Computed values

MACE-MPA-0 (machine-learned potential) gives InS [Pnnm] (strained +4.5% in shear between [010] and [001]) an energy relative to the unstrained cell of 2.595 meV/atom and a shear stress of 0.736 GPa.

MACE-MPA-0 (machine-learned potential) gives Ta<sub>5</sub>Mn<sub>4</sub>Ni [P4/mmm] (biaxially strained by +3% in the (001) plane) an energy relative to the unstrained cell of 27.96 meV/atom and a mean in-plane stress, positive in tension of 10.06 GPa.

vdW-DF-C09 gives rocksalt RbF (+2% axial strain in the [001] direction) an energy relative to the unstrained cell of 1.694 meV/atom and a uniaxial stress, positive in tension of 1.280 GPa.

MACE-MPA-0+D3(BJ) (machine-learned potential) gives AgGaS<sub>2</sub> [R-3m] (strained +2.25% in shear between [11-20] and [1-100]) an energy relative to the unstrained cell of 0.892 meV/atom and a shear stress of 0.637 GPa.

MACE-MPA-0 (machine-learned potential) predicts that SnGe<sub>2</sub>SiSe<sub>8</sub> [P-4] (biaxially strained by +1% in the (100) plane) has an energy relative to the unstrained cell of 0.742 meV/atom and a mean in-plane stress, positive in tension of 0.395 GPa.

rev-vdW-DF2 predicts that SnTeS<sub>4</sub> [P2/m] (strained +3% in shear between [100] and [010]) has an energy relative to the unstrained cell of 0.697 meV/atom and a shear stress of 0.314 GPa.

PET-OMat-S (machine-learned potential) predicts that La<sub>5</sub>InSe<sub>4</sub> [I4/m] (+1% axial strain in the [110] direction) has an energy relative to the unstrained cell of 0.561 meV/atom and a uniaxial stress, positive in tension of 0.597 GPa.

PET-OMat-S (machine-learned potential) predicts that V6MnCo [Cmmm] (-0.75% biaxial strain in the (010) plane) has an energy relative to the unstrained cell of 1.658 meV/atom and a mean in-plane stress, positive in tension of -2.842 GPa.

HSEsol gives Ti<sub>3</sub>MoRu<sub>3</sub>Co [P4mm] (ε<sub>biax</sub> = +3% in the (100) plane, all other strains zero) (remark: doubtful) an energy relative to the unstrained cell of 42.65 meV/atom and a mean in-plane stress, positive in tension of 15.31 GPa.

DFT-PBEsol gives MnFe4Al3 [P4/mmm] (+2% uniaxial strain along [001], other dimensions held) (remark: doubtful) an energy relative to the unstrained cell of 4.688 meV/atom and a uniaxial stress, positive in tension of 6.188 GPa.

PET-OMAD-S (machine-learned potential) gives Ga<sub>4</sub>AlAs<sub>2</sub>Sb<sub>3</sub> [Imm2] (biaxially strained by +2% in the (100) plane) an energy relative to the unstrained cell of 7.083 meV/atom and a mean in-plane stress, positive in tension of 2.163 GPa.

PET-MAD-S 1.6 (machine-learned potential) predicts that InSb [Pmna] (-1.5% axial strain in the [001] direction) has an energy relative to the unstrained cell of 1.513 meV/atom and a uniaxial stress, positive in tension of -1.137 GPa.